Cs₄NF (010) surface (space group C2/m), 4.5 Å thick by PBE => mean distance to the nearest neighbour 2.731 Å, distance between the film's outermost nuclei 2.902 Å, shortest distance between two atoms 2.710 Å
CdO (001) surface (space group Fm3̄m), 11.8 Å thick by PBEsol => mean distance to the nearest neighbour 2.345 Å, distance between the film's outermost nuclei 9.415 Å, shortest distance between two atoms 2.336 Å
PtSn₄ (001) surface (space group Ccce), 9.8 Å thick by PBE => mean distance to the nearest neighbour 2.728 Å, distance between the film's outermost nuclei 8.810 Å, shortest distance between two atoms 2.686 Å
TaNb₂N₃ (101̄0) surface (space group P6̄2m), 8.9 Å thick by PBE => mean distance to the nearest neighbour 2.114 Å, distance between the film's outermost nuclei 7.444 Å, shortest distance between two atoms 2.007 Å